- PtNiGe2 (Pmc21): r²SCAN near-Fermi-level density of states (DOS, window half-width ≈ 0.2 eV) 0.285 states/eV per atom
- Hf4CN3 (C2/m), -1.5% biaxial strain in the (001) plane: optB88-vdW near-Fermi-level density of states (DOS, window half-width ≈ 0.2 eV) 0.256 states/eV per atom
- Cu2CoPtAl4 (Cmmm), +2% biaxial strain in the (100) plane, other dimensions held: PBEsol near-Fermi-level density of states (DOS, window half-width ≈ 0.2 eV) 0.365 states/eV per atom, electron spin polarization in an energy window around EF -18.47 %, maximum local spin moment 0.537 μ_B, strain energy per atom 9.789 meV per atom, mean biaxial stress (tension positive) 5.969 GPa
- ZrRuC (P-62m), +1.2% biaxial strain in the (11-20) plane: PBEsol near-Fermi-level density of states (DOS, window half-width ≈ 0.2 eV) 0.492 states/eV per atom
- PdCo5 (P-6m2), +1.2% biaxial strain in the (11-20) plane: LDA near-Fermi-level density of states (DOS, window half-width ≈ 0.2 eV) 0.976 states/eV per atom, electron spin polarization in an energy window around EF -63.99 %, maximum local spin moment 1.709 μ_B
- Nb3V3As2 (R32): r²SCAN (remark: doubtful) near-Fermi-level density of states (DOS, window half-width ≈ 0.2 eV) 0.494 states/eV per atom
- Ni3Te2 (P21/m), +1% biaxial strain in the (001) plane, other dimensions held: PBEsol near-Fermi-level density of states (DOS, window half-width ≈ 0.2 eV) 0.828 states/eV per atom, strain energy per atom 1.902 meV per atom, mean biaxial stress (tension positive) 2.038 GPa
- B2 ruthenium monosilicide, +1.2% shear strain between [001] and [110]: r²SCAN (remark: doubtful) near-Fermi-level density of states (DOS, window half-width ≈ 0.2 eV) 0.106 states/eV per atom
- TaNbAsP (Imm2), -3% biaxial strain in the (010) plane: PBEsol near-Fermi-level density of states (DOS, window half-width ≈ 0.2 eV) 0.148 states/eV per atom, strain energy per atom 26.66 meV per atom, mean biaxial stress (tension positive) -8.812 GPa
- HfIn (Pm-3m): LDA (VWN) near-Fermi-level density of states (DOS, window half-width ≈ 0.2 eV) 1.297 states/eV per atom, mean Fermi speed 3.717 10⁵ m/s
- TaNbN2 (P-6m2), +3% biaxial strain in the (11-20) plane: r²SCAN+D3(BJ)-ATM near-Fermi-level density of states (DOS, window half-width ≈ 0.2 eV) 0.149 states/eV per atom, strain energy per atom 40.61 meV per atom, mean biaxial stress (tension positive) 19.72 GPa
- B2 CoGa, -2.4% uniaxial strain along [110]: WC near-Fermi-level density of states (DOS, window half-width ≈ 0.2 eV) 0.581 states/eV per atom, mean Fermi speed 2.963 10⁵ m/s
- Au3Ga3Bi2 (Pmm2), on the lattice of Au3Ga3Sb2: PBE near-Fermi-level density of states (DOS, window half-width ≈ 0.2 eV) 0.400 states/eV per atom
- Th3B2C3 (P2/m), +2% uniaxial strain along [001]: r²SCAN near-Fermi-level density of states (DOS, window half-width ≈ 0.2 eV) 0.310 states/eV per atom, strain energy per atom 6.468 meV per atom, stress along the uniaxial loading direction (positive for tension) 6.266 GPa
- SbVS4, isolated sheet, on the lattice of SbVSe4: PBE near-Fermi-level density of states (DOS, window half-width ≈ 0.2 eV) 0.447 states/eV per atom, electron spin polarization in an energy window around EF 45.96 %, maximum local spin moment 0.464 μ_B
- ThGa2 (P6/mmm): r²SCAN near-Fermi-level density of states (DOS, window half-width ≈ 0.2 eV) 0.240 states/eV per atom, mean Fermi speed 4.887 10⁵ m/s
- RuMoN2 (P4/mmm): PBEsol near-Fermi-level density of states (DOS, window half-width ≈ 0.2 eV) 0.858 states/eV per atom, mean Fermi speed 3.340 10⁵ m/s
- FeNiHgPb (P4mm): LDA near-Fermi-level density of states (DOS, window half-width ≈ 0.2 eV) 0.897 states/eV per atom, mean Fermi speed 2.690 10⁵ m/s, electron spin polarization in an energy window around EF -59.96 %, maximum local spin moment 2.773 μ_B
- CaBGeO (P4/nmm): optB88-vdW (remark: doubtful) near-Fermi-level density of states (DOS, window half-width ≈ 0.2 eV) 0.179 states/eV per atom
- VMoS2Se2 (P3m1), on the lattice of NbMoS2Se2: PBE+D3(BJ) near-Fermi-level density of states (DOS, window half-width ≈ 0.2 eV) 0.288 states/eV per atom, electron spin polarization in an energy window around EF -48.99 %, maximum local spin moment 0.777 μ_B
- ZrMoSe4, isolated sheet: PBE+SOC (remark: doubtful) near-Fermi-level density of states (DOS, window half-width ≈ 0.2 eV) 0.628 states/eV per atom
- Cu2TlSe2 (I4/mmm), -2.4% biaxial strain in the (100) plane: PW91 near-Fermi-level density of states (DOS, window half-width ≈ 0.2 eV) 0.470 states/eV per atom
- TaNbZr2Si4 (Pmmm), at 2.5 GPa: PBEsol near-Fermi-level density of states (DOS, window half-width ≈ 0.2 eV) 0.472 states/eV per atom
- cubic Laves phase lanthanum dialuminide: PBE near-Fermi-level density of states (DOS, window half-width ≈ 0.2 eV) 0.646 states/eV per atom, arithmetic mean of the Voigt and Reuss shear moduli 46.92 GPa, Hill-averaged Young's modulus 114.2 GPa, stiffness matrix element C11 138.8 GPa, stiffness matrix element C12 31.53 GPa, stiffness matrix element C44 42.91 GPa [experimental value: C11 144 GPa]